Simulation summary

| compound | symmetry | theory | volume [Å³ per atom] |
|---|---|---|---|
| CaNi3O7 | R-3 | r2SCANh | 11.1 |
| Ti₁₀Li₅B₂₄ | P2/m, No. 10 | DFT-r2SCAN | 9.9 |
| Ni3ZnGaAl | P3m1 | DFT-r2SCAN | 11.7 |
| MnTiN2 | P-3m1 | DFT-r2SCAN | 9.5 |